With r2SCAN meta-GGA, we obtain for SmB3O6 (space group Pca21) (remark: 4f moments left out) a net magnetization of 0.00 μ_B/atom. Calculations on trigonal MoP2S2 (space group P3m1) with rev-vdW-DF2 yield a net magnetization of 0.00 μ_B/atom. With r2SCAN+rVV10, we obtain for tetragonal ordered Hg0.5Cd0.25Zn0.25Te (space group P-42m) a net magnetization of 0.00 μ_B/atom. Calculations on Li3Pd2 (space group R-3m) with rev-vdW-DF2 yield a net magnetization of 0.00 μ_B/atom.